When ordered Mg0.4Zn0.6O (space group R3m, No. 160) (-2.25% (11-20) biaxial strain, out-of-plane dimension fixed) is calculated with DFT (PBEsol), the electron band mass is 0.23 m₀.
We ran DFT-LDA on defect chalcopyrite CdIn2Te4 (+0.8% uniaxial deformation along [001]) and found that its electron band mass is 0.08 m₀. Measurements on unstrained CdIn2Te4 (I-4) find an electron mass of 0.15 m_e (approximate, nearly independent of composition across the CdIn2Se4-CdIn2Te4 alloys, thermoelectric power).
We ran DFT (PBE) on Ta2SbVO10 (space group Pm, No. 6) and found that its electron band mass is 0.83 m₀.
When CdSnO2 (space group P4/nmm, No. 129) is calculated with rVV10, the electron band mass is 0.56 m₀.